Computed values

Calculations on LaAu₂In₃ (No. 12) with DFT-r2SCAN yield a La 5d projected DOS at the Fermi level (states/eV per La atom) of 0.57, a La 4f projected DOS at the Fermi level (states/eV per La atom) of 0.075, an Au 5d projected DOS at the Fermi level (states/eV per Au atom) of 0.051, an In 5s projected DOS at the Fermi level (states/eV per In atom) of 0.041 and an In 5p projected DOS at the Fermi level (states/eV per In atom) of 0.26.
Calculations on La₂IrPd (No. 38) with DFT-r2SCAN yield a La 5d projected DOS at the Fermi level (states/eV per La atom) of 0.64, a La 4f projected DOS at the Fermi level (states/eV per La atom) of 0.060, an Ir 5d projected DOS at the Fermi level (states/eV per Ir atom) of 0.19 and a Pd 4d projected DOS at the Fermi level (states/eV per Pd atom) of 0.067.
Calculations on CaCuGa₂ (No. 166) with DFT-r2SCAN yield a Ca 3d projected DOS at the Fermi level (states/eV per Ca atom) of 0.37, a Cu 3d projected DOS at the Fermi level (states/eV per Cu atom) of 0.10, a Ga 4s projected DOS at the Fermi level (states/eV per Ga atom) of 0.041 and a Ga 4p projected DOS at the Fermi level (states/eV per Ga atom) of 0.40.
Calculations on Bi₄Ir₆O₁₉ (No. 197) with DFT-r2SCAN yield a Bi 6s projected DOS at the Fermi level (states/eV per Bi atom) of 0.018, a Bi 6p projected DOS at the Fermi level (states/eV per Bi atom) of 0.090, an Ir 5d projected DOS at the Fermi level (states/eV per Ir atom) of 0.58 and an O 2p projected DOS at the Fermi level (states/eV per O atom) of 0.11.
With r²SCAN+rVV10, we obtain for zinc-blende InBi an In 5s projected DOS at the Fermi level (states/eV per In atom) of 0.001, an In 5p projected DOS at the Fermi level (states/eV per In atom) of 0.007, a Bi 6s projected DOS at the Fermi level (states/eV per Bi atom) of 0.00 and a Bi 6p projected DOS at the Fermi level (states/eV per Bi atom) of 0.036.
Calculations on BaPd₂Al (No. 194) with DFT-r2SCAN yield a Ba 5d projected DOS at the Fermi level (states/eV per Ba atom) of 0.50, a Pd 4d projected DOS at the Fermi level (states/eV per Pd atom) of 0.17 and an Al 3p projected DOS at the Fermi level (states/eV per Al atom) of 0.52.
Calculations on Sc₅MgAg₆ (No. 71) with DFT-r2SCAN yield a Sc 3d projected DOS at the Fermi level (states/eV per Sc atom) of 1.02 and an Ag 4d projected DOS at the Fermi level (states/eV per Ag atom) of 0.064.
Calculations on CrIrBe4 (F-43m) with DFT-r2SCAN yield a Cr 3d projected DOS at the Fermi level (states/eV per Cr atom) of 0.43 and an Ir 5d projected DOS at the Fermi level (states/eV per Ir atom) of 0.23.